Formula; Symmetry; Theory; Bulk modulus [GPa]
rhombohedral indium scandium nitride (InSc4N5); No. 166; PET-OMat-S (machine-learned potential); 187